Relaxed structures from a DFT study of the etch step (*Si)GeCl3 + *Si-Cl → *Si-*Si + GeCl4(g), where the two that stay were already bonded before the step (GeCl4 leaving, with a neighbour's Cl; once the site has reacted with 2 HCl) on Si0.5Ge0.5(100)-(2×1), with one Cl on each dimer atom

They can include metastable forms, forms that only their symmetry keeps from distorting, and reference structures, such as a clean host or a free molecule. Many lattices were held, and may come from another functional. Learned potentials proposed many of the starting structures, and made any amorphous part.

A slab (10 Cl, 28 Ge, 18 H and 28 Si atoms), relaxed in r2SCAN+rVV10 with the first 32 atoms held:
84
Lattice="11.0667 0 0 0 11.0667 0 0 0 27.5" pbc="T T F"
H 3.596 0.844 6.008
H 9.13 0.837 6.005
H 4.705 1.918 6.013
H 10.255 1.961 6.027
H 0.814 3.578 6.035
H 6.37 3.603 6.013
H 1.926 4.693 6.019
H 7.489 4.716 6.039
H 9.122 6.337 6.039
H 3.593 6.367 6
H 4.722 7.495 6.027
H 10.248 7.492 6.04
H 0.82 9.111 6.042
H 6.348 9.117 6.04
H 1.931 10.231 6.012
H 7.464 10.232 6.009
Ge 2.767 0 6.954
Ge 8.3 0 6.954
Si 0 2.767 6.954
Ge 5.533 2.767 6.954
Ge 2.767 5.533 6.954
Si 8.3 5.533 6.954
Si 0 8.3 6.954
Si 5.533 8.3 6.954
Si 1.383 1.383 8.337
Ge 6.917 1.383 8.337
Si 4.15 4.15 8.337
Ge 9.683 4.15 8.337
Si 1.383 6.917 8.337
Si 6.917 6.917 8.337
Ge 4.15 9.683 8.337
Ge 9.683 9.683 8.337
Si 2.742 2.765 9.674
Si 0.043 5.518 9.694
Ge 5.536 5.553 9.717
Ge 2.765 8.284 9.746
Si 8.24 8.303 9.671
Si 5.53 11.043 9.722
Ge 0.018 0.043 9.762
Ge 8.327 2.754 9.784
Ge 9.625 6.899 10.973
Ge 4.1 1.328 11.067
Si 1.383 4.109 11.07
Si 6.935 4.194 11.058
Si 1.414 9.698 11.082
Si 9.717 1.398 11.201
Ge 4.191 6.952 11.236
Ge 6.879 9.653 11.157
Ge 11.01 8.338 12.323
Ge 5.531 2.812 12.353
Si 8.254 5.572 12.401
Si 0.053 2.771 12.513
Ge 2.744 5.469 12.521
Si 2.746 10.981 12.523
Ge 8.315 11.054 12.569
Si 5.572 8.313 12.729
Si 1.403 1.333 13.836
Ge 9.712 4.262 13.795
Ge 1.294 6.945 13.763
Ge 6.89 1.482 13.861
Ge 4.225 4.142 13.93
Si 9.727 9.639 13.858
Si 6.992 6.851 13.977
Si 4.223 9.811 14.044
H 2.197 8.058 14.316
Ge 3.237 2.256 15.101
Ge 7.861 3.344 15.086
Si 10.633 6.027 15.106
Ge 8.92 7.767 15.126
Si 0.233 10.815 15.106
Si 5.099 0.659 15.169
Si 6.083 5.027 15.168
H 1.231 9.771 15.438
Ge 3.728 8.765 16.197
Cl 2.84 6.863 16.68
Cl 10.541 0.521 16.831
Cl 5.767 8.481 16.83
Cl 11.005 5.376 17
Cl 5.757 0.677 17.106
Cl 2.67 2.798 17.121
Cl 8.367 3.003 17.161
Cl 5.721 5.178 17.169
Cl 8.846 8.278 17.239
Cl 2.821 10.11 17.608

A slab (10 Cl, 28 Ge, 18 H and 28 Si atoms), relaxed in r2SCAN+rVV10 with the first 32 atoms held:
84
Lattice="11.0667 0 0 0 11.0667 0 0 0 27.5" pbc="T T F"
H 3.596 0.844 6.008
H 9.13 0.837 6.005
H 4.705 1.918 6.013
H 10.255 1.961 6.027
H 0.814 3.578 6.035
H 6.37 3.603 6.013
H 1.926 4.693 6.019
H 7.489 4.716 6.039
H 9.122 6.337 6.039
H 3.593 6.367 6
H 4.722 7.495 6.027
H 10.248 7.492 6.04
H 0.82 9.111 6.042
H 6.348 9.117 6.04
H 1.931 10.231 6.012
H 7.464 10.232 6.009
Ge 2.767 0 6.954
Ge 8.3 0 6.954
Si 0 2.767 6.954
Ge 5.533 2.767 6.954
Ge 2.767 5.533 6.954
Si 8.3 5.533 6.954
Si 0 8.3 6.954
Si 5.533 8.3 6.954
Si 1.383 1.383 8.337
Ge 6.917 1.383 8.337
Si 4.15 4.15 8.337
Ge 9.683 4.15 8.337
Si 1.383 6.917 8.337
Si 6.917 6.917 8.337
Ge 4.15 9.683 8.337
Ge 9.683 9.683 8.337
Si 2.723 2.798 9.667
Si 0.043 5.522 9.697
Ge 5.538 5.532 9.723
Ge 2.755 8.279 9.738
Si 8.27 8.293 9.685
Si 5.537 11.053 9.713
Ge 11.064 0.049 9.762
Ge 8.327 2.746 9.786
Ge 4.101 1.371 11.013
Ge 9.679 6.907 11.021
Si 1.35 4.118 11.095
Si 6.937 4.165 11.077
Si 1.401 9.704 11.056
Ge 6.906 9.672 11.138
Si 9.706 1.405 11.227
Ge 4.159 6.915 11.216
Ge 5.536 2.767 12.387
Si 8.282 5.541 12.394
Ge 0.02 8.345 12.405
Si 2.75 11.018 12.413
Si 0.026 2.78 12.562
Ge 2.703 5.466 12.563
Si 5.546 8.317 12.617
Ge 8.319 11.061 12.619
Si 1.415 1.304 13.805
Si 6.963 6.863 13.842
Si 4.142 9.768 13.825
Ge 4.186 4.093 13.927
Ge 9.65 4.235 13.905
Ge 1.319 6.941 13.912
Si 9.758 9.639 13.898
Ge 6.831 1.421 13.968
H 2.273 7.866 14.712
Si 4.988 0.434 15.137
Ge 3.243 2.171 15.117
Si 5.984 5.136 15.095
Ge 8.808 7.786 15.099
Ge 7.709 3.383 15.178
Si 10.565 6.053 15.178
Si 0.192 10.903 15.166
H 1.151 10.012 15.872
Cl 10.199 0.924 16.546
Cl 5.46 5.677 17.003
Cl 11.023 5.563 17.107
Cl 8.247 8.341 17.126
Cl 5.53 11.047 17.07
Cl 2.649 2.6 17.158
Cl 7.995 3.164 17.319
Cl 2.789 8.215 17.41
Ge 4.215 8.59 19.004
Cl 3.474 10.264 20.131
Cl 4.224 6.855 20.28

A slab (10 Cl, 28 Ge, 18 H and 28 Si atoms), relaxed in r2SCAN+rVV10 with the first 32 atoms held:
84
Lattice="11.0667 0 0 0 11.0667 0 0 0 27.5" pbc="T T F"
H 3.596 0.844 6.008
H 9.13 0.837 6.005
H 4.705 1.918 6.013
H 10.255 1.961 6.027
H 0.814 3.578 6.035
H 6.37 3.603 6.013
H 1.926 4.693 6.019
H 7.489 4.716 6.039
H 9.122 6.337 6.039
H 3.593 6.367 6
H 4.722 7.495 6.027
H 10.248 7.492 6.04
H 0.82 9.111 6.042
H 6.348 9.117 6.04
H 1.931 10.231 6.012
H 7.464 10.232 6.009
Ge 2.767 0 6.954
Ge 8.3 0 6.954
Si 0 2.767 6.954
Ge 5.533 2.767 6.954
Ge 2.767 5.533 6.954
Si 8.3 5.533 6.954
Si 0 8.3 6.954
Si 5.533 8.3 6.954
Si 1.383 1.383 8.337
Ge 6.917 1.383 8.337
Si 4.15 4.15 8.337
Ge 9.683 4.15 8.337
Si 1.383 6.917 8.337
Si 6.917 6.917 8.337
Ge 4.15 9.683 8.337
Ge 9.683 9.683 8.337
Si 2.726 2.797 9.669
Si 0.041 5.524 9.696
Ge 5.53 5.532 9.723
Ge 2.754 8.279 9.739
Si 8.271 8.297 9.687
Si 5.533 11.06 9.713
Ge 0.009 0.041 9.763
Ge 8.326 2.744 9.78
Ge 4.078 1.356 11.024
Ge 9.686 6.914 11.026
Si 1.346 4.118 11.092
Si 6.936 4.162 11.072
Si 1.421 9.712 11.073
Ge 6.894 9.666 11.132
Si 9.709 1.401 11.209
Ge 4.167 6.928 11.217
Ge 5.533 2.755 12.388
Si 8.271 5.547 12.385
Ge 0.042 8.343 12.417
Si 2.779 11.003 12.463
Si 0.007 2.778 12.551
Ge 2.692 5.478 12.551
Si 5.518 8.363 12.619
Ge 8.329 11.051 12.593
Si 1.371 1.291 13.792
Si 6.934 6.877 13.807
Ge 4.173 4.104 13.911
Ge 9.614 4.216 13.894
Ge 1.289 6.902 13.939
Si 3.964 9.568 13.942
Si 9.749 9.627 13.887
Ge 6.899 1.421 13.993
Si 4.88 0.423 14.662
H 2.201 7.758 14.847
Ge 3.213 2.17 15.052
Si 5.95 5.171 15.08
Ge 8.785 7.771 15.072
Ge 7.676 3.419 15.192
Si 10.52 6.021 15.159
Si 0.152 10.904 15.169
H 1.094 10.027 15.908
Cl 10.145 0.946 16.531
Cl 5.395 5.791 16.96
Cl 11.003 5.555 17.098
Cl 8.257 8.339 17.11
Cl 2.788 2.422 17.175
Cl 7.962 3.212 17.342
Cl 5.827 0.154 17.354
Cl 3.113 9.113 17.805
Ge 4.652 10.15 18.811
Cl 5.919 8.79 19.805
Cl 3.855 0.469 20.182

A slab (6 Cl, 27 Ge, 18 H and 28 Si atoms), relaxed in r2SCAN+rVV10 with the first 32 atoms held:
79
Lattice="11.0667 0 0 0 11.0667 0 0 0 27.5" pbc="T T F"
H 3.596 0.844 6.008
H 9.13 0.837 6.005
H 4.705 1.918 6.013
H 10.255 1.961 6.027
H 0.814 3.578 6.035
H 6.37 3.603 6.013
H 1.926 4.693 6.019
H 7.489 4.716 6.039
H 9.122 6.337 6.039
H 3.593 6.367 6
H 4.722 7.495 6.027
H 10.248 7.492 6.04
H 0.82 9.111 6.042
H 6.348 9.117 6.04
H 1.931 10.231 6.012
H 7.464 10.232 6.009
Ge 2.767 0 6.954
Ge 8.3 0 6.954
Si 0 2.767 6.954
Ge 5.533 2.767 6.954
Ge 2.767 5.533 6.954
Si 8.3 5.533 6.954
Si 0 8.3 6.954
Si 5.533 8.3 6.954
Si 1.383 1.383 8.337
Ge 6.917 1.383 8.337
Si 4.15 4.15 8.337
Ge 9.683 4.15 8.337
Si 1.383 6.917 8.337
Si 6.917 6.917 8.337
Ge 4.15 9.683 8.337
Ge 9.683 9.683 8.337
Si 2.728 2.798 9.67
Si 0.043 5.521 9.695
Ge 5.537 5.523 9.725
Ge 2.755 8.28 9.737
Si 8.273 8.296 9.687
Si 5.532 11.059 9.714
Ge 0.002 0.045 9.759
Ge 8.328 2.742 9.779
Ge 4.076 1.352 11.026
Ge 9.68 6.904 11.024
Si 1.35 4.12 11.095
Si 6.937 4.147 11.082
Si 1.402 9.704 11.061
Ge 6.902 9.672 11.133
Si 9.71 1.407 11.212
Ge 4.171 6.925 11.209
Ge 5.535 2.734 12.411
Si 8.273 5.54 12.389
Ge 0.034 8.335 12.41
Si 2.74 11.012 12.442
Si 0.009 2.787 12.555
Ge 2.701 5.484 12.551
Si 5.539 8.343 12.607
Ge 8.336 11.057 12.602
Si 1.372 1.305 13.799
Si 6.952 6.877 13.817
Ge 4.186 4.118 13.909
Ge 9.639 4.243 13.905
Ge 1.314 6.927 13.935
Si 9.765 9.633 13.887
Si 4.035 9.653 13.871
Ge 6.941 1.431 14.038
Si 4.896 0.483 14.65
H 2.249 7.817 14.791
Ge 3.214 2.197 15.051
Si 5.963 5.173 15.09
Ge 8.795 7.791 15.081
Ge 7.708 3.441 15.215
Si 10.547 6.052 15.173
Si 0.166 10.91 15.178
H 1.117 10.04 15.918
Cl 10.147 0.947 16.529
Cl 5.398 5.78 16.964
Cl 11.007 5.56 17.107
Cl 8.231 8.383 17.097
Cl 2.787 2.477 17.163
Cl 7.964 3.206 17.359

A slab (6 Cl, 27 Ge, 18 H and 28 Si atoms), relaxed in r2SCAN+rVV10 with the first 32 atoms held:
79
Lattice="11.0667 0 0 0 11.0667 0 0 0 27.5" pbc="T T F"
H 3.596 0.844 6.008
H 9.13 0.837 6.005
H 4.705 1.918 6.013
H 10.255 1.961 6.027
H 0.814 3.578 6.035
H 6.37 3.603 6.013
H 1.926 4.693 6.019
H 7.489 4.716 6.039
H 9.122 6.337 6.039
H 3.593 6.367 6
H 4.722 7.495 6.027
H 10.248 7.492 6.04
H 0.82 9.111 6.042
H 6.348 9.117 6.04
H 1.931 10.231 6.012
H 7.464 10.232 6.009
Ge 2.767 0 6.954
Ge 8.3 0 6.954
Si 0 2.767 6.954
Ge 5.533 2.767 6.954
Ge 2.767 5.533 6.954
Si 8.3 5.533 6.954
Si 0 8.3 6.954
Si 5.533 8.3 6.954
Si 1.383 1.383 8.337
Ge 6.917 1.383 8.337
Si 4.15 4.15 8.337
Ge 9.683 4.15 8.337
Si 1.383 6.917 8.337
Si 6.917 6.917 8.337
Ge 4.15 9.683 8.337
Ge 9.683 9.683 8.337
Si 2.722 2.798 9.67
Si 0.047 5.519 9.697
Ge 5.535 5.537 9.728
Ge 2.756 8.277 9.733
Si 8.282 8.283 9.681
Si 5.539 11.051 9.711
Ge 11.055 0.052 9.763
Ge 8.325 2.749 9.785
Ge 4.111 1.374 11.017
Ge 9.686 6.898 11.028
Si 1.387 9.689 11.041
Si 1.351 4.12 11.101
Si 6.935 4.165 11.078
Ge 6.933 9.68 11.123
Si 9.702 1.413 11.234
Ge 4.153 6.927 11.225
Ge 5.553 2.753 12.395
Si 8.28 5.537 12.395
Ge 0.028 8.334 12.412
Si 2.698 11.025 12.396
Ge 8.318 0 12.631
Si 0.026 2.782 12.57
Ge 2.716 5.454 12.573
Si 5.562 8.336 12.609
Si 4.433 10.125 13.656
Si 1.424 1.319 13.819
Si 6.967 6.867 13.841
Ge 4.191 4.066 13.928
Ge 9.633 4.222 13.915
Ge 1.326 6.927 13.923
Si 9.764 9.637 13.892
Ge 6.77 1.354 13.998
H 2.259 7.828 14.773
Ge 3.308 2.106 15.116
Si 5.975 5.136 15.083
Ge 8.809 7.792 15.095
Ge 7.682 3.351 15.184
Si 10.554 6.047 15.179
Si 0.19 10.91 15.159
Si 5.043 0.355 15.432
H 1.149 10.02 15.87
Cl 10.187 0.922 16.538
Cl 5.419 5.747 16.96
Cl 2.574 2.692 17.088
Cl 11.013 5.576 17.114
Cl 8.245 8.373 17.11
Cl 7.942 3.15 17.333
